ferroelectric orthorhombic HfO<sub>2</sub>, F<sub>O</sub>–Y<sub>Hf</sub> pair, charge -1, spin 1/2, on the O site with 3 Hf at a mean 2.10 Å, about C1 symmetry, nucleus: Hf with 7 O at 2.06 to 2.25 Å, 3.15 Å from the atom with the most spin by DD-PBE0 on HSE06 geometries (remark: hardly checked against measurements for such a metal; this charge is never the stable one; the electron may be partly the host's own; the orbital term is left out, and may be large; the isotropic part lacks core polarization) → isotropic ¹⁷⁷Hf hyperfine coupling a -1.67 MHz, axial ¹⁷⁷Hf hyperfine coupling b (A∥ = a + 2b) 8.52 MHz
aqueous cleavage of the Si-Si bond of SiH(OH)-SiH2 in the ring SiH(OH)(SiH2)5 (a cluster model of amorphous silicon) by HF, 3 additional explicit H₂O, etchant at 1 mol L⁻¹, associative reaction path by ωB97M-V/C-PCM//B3LYP-D4 (remark: this method missed its lab check; the change with temperature is unreliable) → log10 of the Eyring rate per bond in s⁻¹ (80 °C, 1 mol/L of etchant) -1.6
amorphous In-Zn oxide (In:Zn = 2:1), O atom (neighbours Zn at 2.03 Å (which has 4 O), In at 2.14 Å (5 O), In at 2.25 Å (6 O), In at 2.29 Å (6 O); 2.67 Å from the defect) at an O vacancy (charge 0; the missing O was bonded to 3 In and 1 Zn; nearest metals In at 1.7 Å, In at 2.2 Å, Zn at 2.3 Å, In at 2.7 Å and Zn at 3.4 Å) by LAK with a full core hole on r²SCAN geometries (remark: such values missed their lab check; a learned potential made the glass; it may ionize in a larger cell) → shift of the onset of the O K-edge absorption (relative to the same atom without the defect) 0.01 eV, shift of the centroid of the O K-edge absorption (relative to the same atom without the defect) -0.31 eV
bare Rh(111), band of the rock of CH3 bonded to two Rh (the higher in wavenumber of 2 such; one mode per cell) at the reacting site after the step AlMe3 → AlMe2* + Me*, 1.0 nm² cell by PBEsol (remark: not checked against measurements; the product may have lower forms) → infrared intensity (per cell, field normal to the surface) 0.0 km/mol
bare (111)-oriented palladium surface, surface Pd atom (bonded to 9 Pd, and to Cl of the adsorbate; 0.1 Å above the adsorbate-free surface's top heavy atom; one of 3 alike) beside intact adsorbed HfCl4, coverage 0.95 × 10¹⁴ cm⁻² by PBEsol ΔSCF on r²SCAN+rVV10 geometries (remark: its lab check passed, but had no case like this) → core-level Pd 3d5/2 binding energy (from the Fermi level, calibrated to one measured line) 335.12 eV, core-level Pd 3d5/2 binding-energy shift (relative to the substrate's own line) 0.03 eV
α-cristobalite SiO2(101) with 4.9 single silanols per nm², C atom (in a molecule with no bond to the surface; bonded to 3 H and N) of intact adsorbed HNEtMe, coverage 0.61 per nm² by r²SCAN ΔSCF on r²SCAN+rVV10 geometries (remark: its lab check passed, but had no case like this; at best metastable, as a reacted form is lower) → core-level C 1s binding energy (from the vacuum level of the adsorbate-free surface, calibrated to one measured line) 291.68 eV
Nb (space group Im-3m), vacancy-mediated cadmium diffusion, substituting for Nb, as a complex with a vacant Nb site by RPBE on r²SCAN geometries (remark: not checked against measurements) → migration barrier (in all three dimensions) 0.65 eV, top of the highest hop in which the guest moves (above the lowest guest-vacancy pair) 0.57 eV, solute-vacancy binding energy (positive if they attract) 0.23 eV
VSi<sub>2</sub> (space group P6<sub>2</sub>22), N<sub>i</sub> migration, slowest axis ∥ [001] by r²SCAN+rVV10 + harmonic transition-state theory on rescaled r²SCAN geometries and vibrations (remark: not checked against measurements) → log10 of the diffusivity in m²/s (100 °C) -19.6, log10 of the diffusivity in m²/s (400 °C) -13.5, log10 of the diffusivity in m²/s (800 °C) -10.6, activation energy of diffusion (Arrhenius slope at 400 °C) 1.02 eV, log10 of the diffusion prefactor D0 in m²/s (400 °C) -5.9